compound  symmetry  method  result
Cs6FeMo2O10  P-1  r²SCAN+U  maximum local magnetic moment 3.07 μB; μ$_{0M}$ 0.00 T; ferromagnetic stabilization energy relative to the lowest competing magnetic order -149 meV per magnetic atom
ScMg$_{5}$Cu$_{3}$  #21  r2SCAN  ΔH$_{f}$ -0.10 eV per atom
NaCuCdI$_{4}$  #82  HSE06  theoretical bandgap 2.94 eV
BaBeSe$_{2}$  #122  HSE06  theoretical E$_{g}$ (direct) 2.52 eV; volumetric mass density 5.06 g/cm^3; signed distance to the hull of all other phases (positive above) 136 meV/atom